Computed values

Formula & Case & Theory & Remark & Stable charge state for E$_F$ from E$_V$ to E$_C$ in Si$_{0.75}$Ge$_{0.25}$ [e] \\
\hline
regular Si-Si bond with added OH near the interface of SiO2 on Si0.75Ge0.25(001) strained to Si & Si$_{0.75}$Ge$_{0.25}$ side of interface 1, d = 1.6 Å & HSE06 & one site in one model; shallow levels aren't counted; a lower structure may be missing & 1 \\